In substituting for Mo (12-fold site) in Ta2Mo2S5Te3 in Cm (25% In) was studied in LDA (remark: doubtful: the average over energy may be far from the value at the Fermi level itself, and can even change the other way), where its density of states within about 0.4 eV of the Fermi level equals 0.338 states/eV per atom.
Within GGA-PBE, a (11-20) slab of rhombohedral bismuth antimonide in R3m (t_film = 4.4 Å) is found to have an ionization energy of 4.34 eV.
Within MACE-MPA-0 (machine-learned potential), In substituting for Cd (next to 6 S) in Cd4S3Te in R-3m (1 in 16) is found to have a substitution energy of 0.05 eV.
A neutral interstitial H atom (H_i) in trigonal CNNb2 in P3m1 (cell size N_atoms = 36) was studied in r2SCAN+rVV10, where its density of states within about 0.4 eV of the Fermi level equals 0.521 states/eV per atom.
Within GGA-PBE, a sheet of SnNbVS6 in Cm (1 layer) is found to have a density of states within about 0.2 eV of the Fermi level of 0.380 states/eV per atom, a spin polarisation near the Fermi level of 25.65 % and a largest spin moment on one atom of 1.310 μB.
Within PET-OMat-S (machine-learned potential), orthorhombic AsNbPTa in Imm2 (remark: without LO-TO splitting) is found to have a highest zone-center phonon of 367 cm⁻¹.
Within GGA-PBE, a (100) slab of orthorhombic MoSi2Ti in Pmn2_1 (t_film = 7.9 Å) is found to have a density of states within about 0.2 eV of the Fermi level of 0.710 states/eV per atom.
Within r²SCAN, a (0001) slab of rhombohedral N2Ti3 in R-3c (t_film = 4.8 Å) is found to have a density of states within about 0.2 eV of the Fermi level of 0.883 states/eV per atom.
Within r²SCAN, rhombohedral Al2GaO6Ti in R3 is found to have a largest spin moment on one atom of 0.900 μB.
Within PBE+D3, Cd substituting for Al (site 2 of 2) in InGa2Al5N8 in P-42m (1 in 10) (remark: doubtful: it includes the strain energy of another functional's geometry) is found to have a substitution energy of 5.73 eV.
Ga on the Si site (Ga_Si) in tetragonal FeNb4Si in P4/mcc (1 in every 4 substituted) was studied in GGA-PBE, where its substitution energy equals 0.97 eV.
Within LDA, a (001) slab of monoclinic Ge2Si3 in C2/m (film thickness: 5.3 Å, termination: H) is found to have an ionization energy of 5.33 eV.
Within GGA-PBE, Bi substituting for Te in HgZnTe2 in P-4m2 (25% Bi) is found to have a lattice constant c of 6.703 Å, a mean distance from the doped site to its 4 nearest neighbours of 2.812 Å and a change in volume per atom of 1.439 %.
Within GGA-PBEsol, a neutral native B interstitial (B_i) in monoclinic B2BaS4 in Cc (cell size N_atoms = 28) is found to have a net spin moment of the cell of 1 μB and a largest spin moment on one atom of 0.254 μB.
A neutral In vacancy in ScInN2 in R-3m (28-atom cell, from the pure elements) was studied in GGA-PBE, where its formation energy equals 4.25 eV.
Within PBE+D3(BJ), a nanosheet of tetragonal copper(I) chloride in P4_2/ncm (4-layer) is found to have a mean distance to the nearest neighbour of 2.165 Å, a height between the outermost atoms of 20.60 Å and a mean spacing of the layers of 5.739 Å.
Bi on the Ti site (Bi_Ti) in titanium nitride (1 in every 16 substituted) was studied in GGA-PBEsol (remark: doubtful: it includes the strain energy of another functional's geometry), where its substitution energy equals 9.11 eV.
A sheet of WMo2S6 was studied in RPBE, where its formation energy equals -0.79 eV per atom.
Within PBEsol+D3(BJ), triclinic Br5Cl4Cs3Mg3 in P-1 is found to have a formation energy of -2.20 eV per atom.
monoclinic CdMgO12Si4Sn2 in C2 was studied in LDA (remark: doubtful: it includes the strain energy of another functional's geometry), where its formation energy equals -2.55 eV per atom.
Within GGA-PBEsol, a (110) slab of cubic Ga2LiRu in Fm-3m (t_film = 10.7 Å) is found to have a density of states within about 0.2 eV of the Fermi level of 0.465 states/eV per atom.
tetragonal O8PbSiZr2 in I-4m2 was studied in mBJ (remark: doubtful), where its hole mass (harmonic mean over directions) equals 1.691 m_e.
Within r²SCAN, hexagonal Co7Fe in P-6m2 is found to have a density of states within about 0.4 eV of the Fermi level of 0.895 states/eV per atom, a spin polarisation near the Fermi level of -72.96 % and a largest spin moment on one atom of 2.765 μB.
orthorhombic HfO12Pb4Sn2Zr in Amm2 was studied in TPSS, where its calculated band gap equals 2.40 eV.
Within GGA-PBE, monoclinic Ge2NiPd3Si2 in Pm is found to have a calculated band gap of 0.00 eV.
A (110) slab of tetragonal HfO4Sn in I4_1md (t_film = 9.6 Å) was studied in LAK, where its ionization energy equals 8.24 eV.
Within GGA-PBEsol, rhombohedral bismuth indate in R32 is found to have a lattice constant a of 5.792 Å and a lattice constant c of 15.11 Å.
Cd substituting for Ga in Sc2InGaO6 in R3 (1 in 4) was studied in GGA-PBEsol, where its calculated widest gap near the Fermi level equals 2.865 eV and its calculated gap between filled and empty levels equals 0.000 eV.
A (0001) slab of trigonal Nb2Ru9Ta in P-3m1 (t_film = 20.0 Å) was studied in LDA, where its density of states within about 0.2 eV of the Fermi level equals 1.086 states/eV per atom.
Within GGA-PBE, orthorhombic PtSiTi in Pnma is found to have a volume of 15.0 Å³ per atom.
A nanosheet of rhombohedral Sb2SeTe2 in R-3m (2-layer) was studied in r2SCAN+D4, where its ionization energy equals 5.20 eV.
Within GGA-PBEsol, the (100) surface of SiSn in Imm2 (8.4 Å film, hydrogen-capped) is found to have a surface energy relative to the bulk and H2 molecules of 0.218 J/m².